First-principles data

compound; system; method; remark; result
wurtzite AlN with In on 16.7% of the cation sites; (0001) film at -3% biaxial strain, one quasi-random Al40In8N48 cell, single domain; LDA; not checked against measurements; "elastic constant C11 404 GPa; elastic constant C12 178 GPa; elastic constant C13 118 GPa; elastic constant C33 434 GPa; elastic constant C44 87 GPa"
polar orthorhombic (Pca21) HfO2 with B on 6.25% of the cation sites and compensating vacancies on 1.56% of the O sites; stress-free, one quasi-random Hf30B2O63 cell, single domain, axis 1 the long one and 3 along the polarization as counted from fluorite; r2SCAN; not checked against measurements; "elastic constant C11 331 GPa; elastic constant C22 370 GPa; elastic constant C33 381 GPa; elastic constant C23 121 GPa; elastic constant C13 104 GPa; elastic constant C12 124 GPa"
wz-GaN:Mg,Si with 16.7% Mg and 16.7% Si as percentages of all cation sites; zero pressure, one Ga32Mg8Si8N48 SQS, single-domain state; r²SCAN+rVV10; not checked against measurements; "elastic constant C11 344 GPa; elastic constant C12 130 GPa; elastic constant C13 99 GPa; elastic constant C33 360 GPa; elastic constant C44 95 GPa"
Si-alloyed polar Pca2₁ ZrO2 with Si on 6.25% of cation sites; single-domain (111) epitaxial film at 0% in-plane biaxial strain, single Zr30Si2O64 SQS, 1 ∥ long axis, 3 ∥ polarization defined relative to the fluorite phase; r2SCAN; "not checked against measurements; the polar phase is strongly distorted"; "elastic constant C11 286 GPa; elastic constant C22 364 GPa; elastic constant C33 375 GPa; elastic constant C23 128 GPa; elastic constant C13 90 GPa; elastic constant C12 109 GPa"
wurtzite AlN containing 8.33 at.% indium relative to total cations; (0001) film, equibiaxial strain +3%, one SQS realization (Al44In4N48), single polarization domain; r2SCAN; not checked against measurements; "elastic constant C11 332 GPa; elastic constant C12 94 GPa; elastic constant C13 101 GPa; elastic constant C33 289 GPa; elastic constant C44 122 GPa"
wurtzite AlN with La on 16.7% of the cation sites; (0001) film at -3% biaxial strain, one quasi-random Al40La8N48 cell, single domain; r²SCAN+rVV10; not checked against measurements; "elastic constant C11 316 GPa; elastic constant C12 168 GPa; elastic constant C13 113 GPa; elastic constant C33 354 GPa; elastic constant C44 70 GPa"
wz-GaN:Mg,Ti with 4.17% Mg and 4.17% Ti as percentages of all cation sites; zero pressure, one Ga44Mg2Ti2N48 SQS, single-domain state; PBEsol; not checked against measurements; "elastic constant C11 328 GPa; elastic constant C12 128 GPa; elastic constant C13 97 GPa; elastic constant C33 354 GPa; elastic constant C44 86 GPa"
wurtzite BeO containing 50 at.% magnesium relative to total cations; zero pressure, one Be24Mg24O48 SQS, single-domain state; LDA; not checked against measurements; "elastic constant C11 238 GPa; elastic constant C12 119 GPa; elastic constant C13 121 GPa; elastic constant C33 190 GPa; elastic constant C44 89 GPa"